HSE06 gives the N–Na complex (N_O–Na_Mg) in rocksalt MgO (charge 0, spin 1, about C2v symmetry, nucleus: Mg with 5 O at 2.02 to 2.12 Å and 1 N at 2.22 Å, 2.22 Å from the atom with the most spin, mean of 4 alike) (remark: the isotropic part lacks core polarization) a smallest-magnitude principal value of the ²⁵Mg hyperfine tensor of 0.76 MHz, a ²⁵Mg principal hyperfine coupling constant of intermediate magnitude of 2.26 MHz and a largest-magnitude principal value of the ²⁵Mg hyperfine tensor of 2.26 MHz.